First-principles data

Crystal  Space group  Method  Remark  Result
ordered Mg0.25Hg0.75S  P3m1  DFT-PBEsol  without LO-TO splitting  highest-frequency Γ mode without LO–TO splitting 338 cm-1
Ca3W2N6  I4/mmm  LAK  -  density of states N(E) averaged over approximately EF ± 0.4 eV 0.069 states/eV per atom